Task: estimate the r²SCAN+rVV10 result for the orthorhombic ZrSe5 (041) surface (Cmcm) (Se termination above half a plane of Se, Se, Zr, Se, Se, half a plane of Se, Se, Se, 2 Se and Se).
Answer: work function 5.43 eV

Task: estimate the r²SCAN with HSE06 band edges result for Al on Zn's site in Zn4Se3S (R3m) (site 3a at 0 0 0, in the growth that favours it most).
Answer: formation energy with Fermi level in mid gap -0.16 eV

Task: estimate the r²SCAN with HSE06 band edges result for the point defect W(Ge) in zinc-blende GeSi (at the defect's most favorable μ limit) (remark: further charges may be stable).
Answer: formation energy with Fermi level at valence band top (charge 0) 4.40 eV, formation energy with Fermi level at valence band top (charge -1) 5.16 eV and formation energy with Fermi level at valence band top (charge -2) 6.21 eV

Q: What does HSE06 give for N(O)-Al(Ge) in argutite (GeO2) (remark: Al_Ge–N_O(+4) may not be converged; the host may rearrange around N_O(+4))?
A: The binding energy (positive if they attract) (Al_Ge(0) + N_O(+4) → Al_Ge–N_O(+4)) is 3.30 eV.